With RPA, on RPBE's structures, we obtain for the (3 1 -1) facet of Er₂Mo₂C₃ (C2/m, no. 12) a ΔE_ads of CO at the RPA level of -1.58 eV.
Calculations on the (1 0 0) facet of antiperovskite Sc₃InB (Pm-3m, no. 221) (sites: 2) with RPA, on RPBE's structures yield a ΔE_ads of CO at the RPA level of -1.82 eV.
Calculations on the (0 0 1) facet of Ti₆C₃O₂ (C2/m, no. 12) with RPA, on RPBE's structures yield a ΔE_ads of CO at the RPA level of -1.22 eV.
With RPA, on RPBE's structures, we obtain for the (0 1 0) facet of HfZr₃N (Pmn2₁, no. 31) a ΔE_ads of CO at the RPA level of -2.89 eV.
Calculations on the (0001) surface of RuRh4 (R-3m) (sites: 2) with RPA, on RPBE's structures yield a ΔE_ads of CO at the RPA level of -1.58 eV.
With RPA, on RPBE's structures, we obtain for the (10-14) facet of TiVC₂ (R-3m, no. 166) a ΔE_ads of CO at the RPA level of -0.01 eV.
With RPA, on RPBE's structures, we obtain for the (1 0 0) facet of rock salt tantalum carbide (Fm-3m, no. 225) a ΔE_ads of CO at the RPA level of -0.57 eV.
With RPA, on RPBE's structures, we obtain for the (1 1 2) facet of Sm₂Ir₂Ga (Immm, no. 71) a ΔE_ads of CO at the RPA level of -1.32 eV.
With RPA, on RPBE's structures, we obtain for the (20-1) surface of Ti8C4O3 (C2/m) a ΔE_ads of CO at the RPA level of -2.55 eV.
Calculations on the (1 0 0) facet of Zr₃Si₂ (P4/mbm, no. 127) with RPA, on RPBE's structures yield a ΔE_ads of CO at the RPA level of -2.71 eV.
Calculations on the (010) surface of VCr2C (Cmcm) with RPA, on RPBE's structures yield a ΔE_ads of CO at the RPA level of -2.29 eV.
With RPA, on RPBE's structures, we obtain for the (0001) facet of Zr₂CSe MAX phase (P6₃/mmc, no. 194) a ΔE_ads of CO at the RPA level of -2.31 eV.